seventh transition state in the aqueous cleavage of the Ge-O bond of Ge(OH)3-OSiH3 (a cluster model of SiGe's oxide) by oxalic acid, 3 further explicit waters, etchant at 1 mol/L, associative path; at this point: Ge-O breaks; ωB97M-V/SMD//B3LYP-D4; WBI(Ge–O_leaving): 0.14; intrinsic atomic orbital (IAO) charge on the Ge center: 1.72 e; IAO partial charge of the leaving oxygen atom: -0.87 e